{"compound": "In4As3Sb", "space_group": "R3m", "system": "-1% biaxial strain in the (0001) plane", "method": "GFN1-xTB (tight binding)", "energy relative to the unstrained cell [meV/atom]": 1.340, "mean in-plane stress, positive in tension [GPa]": -0.724}
{"compound": "BaCuAlSi₂", "space_group": "I4̄m2", "system": "-0.8% uniaxial strain along [001]", "method": "r2SCAN+SOC", "calculated band gap [eV]": 0.00}
{"compound": "SrCl2", "space_group": "P42/mnm", "method": "DFT (r2SCAN)", "remark": "without LO-TO splitting", "highest zone-center phonon [cm⁻¹]": 235}
{"compound": "Zr₂TaC₃", "space_group": "Immm", "method": "DFT (r2SCAN)", "density [g/cm³]": 8.975, "mean distance to the nearest neighbour [Å]": 2.284, "lattice constant a [Å]": 3.263, "lattice constant b [Å]": 4.616, "lattice constant c [Å]": 9.813, "mean distance from the Ta site to its 6 nearest neighbours [Å]": 2.276}
{"compound": "W₃Ni₂", "space_group": "C2/m", "method": "HISS", "volume [Å³ per atom]": 13.5}
{"compound": "CaPdGa2Si", "space_group": "Imm2", "method": "DFT (PBEsol)", "remark": "without LO-TO splitting", "highest zone-center phonon [cm⁻¹]": 357}
{"compound": "CaY₂SnN", "space_group": "P4/mmm", "method": "PET-MAD-S 1.6 (machine-learned potential)", "bulk modulus [GPa]": 77}
{"compound": "La2Co2PbSi", "space_group": "P4mm", "method": "DFT (LDA)", "magnetic moment [μB per atom]": 0.25}
{"compound": "PbCd2Se3", "space_group": "P3m1", "method": "hybrid DFT (HSE06)", "calculated smallest direct gap [eV]": 1.848}
{"compound": "Pd5Cd", "space_group": "P4/mmm", "method": "DFT (LDA)", "density of states within about 0.2 eV of the Fermi level [states/eV per atom]": 1.412}
{"compound": "AuCu₄In₂Sn", "space_group": "Pmm2", "method": "MS-B86bl", "density of states within about 0.4 eV of the Fermi level [states/eV per atom]": 0.370}
{"compound": "GeSi₄C", "space_group": "Imm2", "method": "DFT (PBEsol)", "volume [Å³ per atom]": 16.9}
{"compound": "TiSiC₂", "space_group": "P3m1", "system": "-3% uniaxial strain along [0001]", "method": "hybrid DFT (HSE06)", "volume [Å³ per atom]": 11.4}
{"compound": "Ge2Sn5Si", "space_group": "Cmm2", "system": "+1.5% biaxial strain in the (001) plane", "method": "hybrid DFT (HSE06)", "calculated band gap [eV]": 0.00}
{"compound": "C15 TaV₂", "space_group": "Fd3̄m", "method": "TPSS", "density of states within about 0.2 eV of the Fermi level [states/eV per atom]": 1.536}
{"compound": "SiO₂", "space_group": "C222₁", "system": "+3% uniaxial strain along [001]", "measured": "unstrained SiO2 (phase not stated): band gap = 9.0 eV (indirect)", "method": "DFT (r2SCAN)", "calculated band gap [eV]": 6.21}
{"compound": "MgZnO2", "space_group": "R3m", "system": "+3.6% biaxial strain in the (10-10) plane, other dimensions held", "method": "DFT (r2SCAN)", "energy relative to the unstrained cell [meV/atom]": 28.22, "mean in-plane stress, positive in tension [GPa]": 10.01}
{"compound": "Pd₂CoAu", "space_group": "P4/mmm", "method": "PET-OMat-S (machine-learned potential)", "bulk modulus [GPa]": 157}
{"compound": "Pt3Pd3Ag3InGa2", "space_group": "Cmm2", "method": "DFT (PBEsol)", "volume [Å³ per atom]": 15.5}
{"compound": "Ta₃TiC₂", "space_group": "Pm", "method": "PET-OMAD-S (machine-learned potential)", "lowest optical phonon at the zone centre (negative if imaginary) [cm⁻¹]": 132.4}
{"compound": "Ba₂CN₂Cl₂", "space_group": "C2/m", "method": "DFT (PBEsol)", "volume [Å³ per atom]": 24.0}
{"compound": "MgCuSn", "space_group": "F4̄3m", "method": "DFT (PBEsol)", "phonon-limited resistivity at 300 K [μΩ cm]": 5.5}
{"compound": "Ir3Rh", "space_group": "Pm-3m", "method": "rSCAN", "remark": "doubtful", "mean Fermi velocity [10⁵ m/s]": 5.810}
{"compound": "SrHg3Ga", "space_group": "I4mm", "system": "+1.5% uniaxial strain along [100]", "method": "HSEsol", "calculated band gap [eV]": 0.00}
{"compound": "Zr₂Nb₅", "space_group": "R3̄m", "method": "optB88-vdW", "density of states within about 0.2 eV of the Fermi level [states/eV per atom]": 1.750}
{"compound": "MgHgZnSe₃", "space_group": "P3m1", "system": "-2% biaxial strain in the (11-20) plane", "method": "Hartree-Fock", "energy relative to the unstrained cell [meV/atom]": 6.827, "mean in-plane stress, positive in tension [GPa]": -1.946}
{"compound": "In₂O₃", "space_group": "P6₃/mmc", "measured": "In2O3 (Ia-3): optical gap = 3.75 eV (undoped)", "method": "LDA (VWN)", "calculated band gap [eV]": 0.69}
{"compound": "MgScHf₂N", "space_group": "P4/mmm", "method": "PET-MAD-S 1.6 (machine-learned potential)", "volume [Å³ per atom]": 17.7}
{"compound": "V3Ni2", "space_group": "I4/mmm", "system": "+2% uniaxial strain along [001]", "method": "MEAM (force field)", "energy relative to the unstrained cell [meV/atom]": 3.997, "uniaxial stress, positive in tension [GPa]": 5.077}
{"compound": "SbSBr", "space_group": "C2/m", "system": "at 4 GPa", "method": "vdW-DF2", "remark": "without LO-TO splitting", "highest zone-center phonon [cm⁻¹]": 294}
{"compound": "Cu₂Ge₃S₂Se₃", "space_group": "R3m", "system": "at 0.5 GPa", "method": "hybrid DFT (HSE06)", "volume [Å³ per atom]": 18.6}
{"compound": "HP3-SiS₂", "system": "+1.6% biaxial strain in the (110) plane, other dimensions held", "method": "SOGGA11", "energy relative to the unstrained cell [meV/atom]": 1.936, "mean in-plane stress, positive in tension [GPa]": 0.992}